Simulation summary

With r2SCAN+rVV10, we obtain for a surface O atom (bonded to Si, and to Hf of the adsorbate; 0.4 Å below the adsorbate-free surface's top heavy atom; one of 2 alike) beside the adsorbed product of the step (O)2Hf(NEtMe)2* + H2O → (O)2Hf(NEtMe)(OH)* + HNEtMe (earlier: Hf(NEtMe)4 binds at O-H and loses NEtMe as HNEtMe, then the grafted group loses NEtMe as HNEtMe to another O-H) on non-crystalline SiO2 carrying 4.1 OH per nm² of surface (at a coverage of 0.69/nm²) (remark: one small patch, and a learned potential made the glass; the surface is metastable, as it has a lower form; the product may have lower forms) a d(O–Si) of 1.60 Å and a distance from surface O to the bonded Hf atom of the adsorbate of 2.00 Å.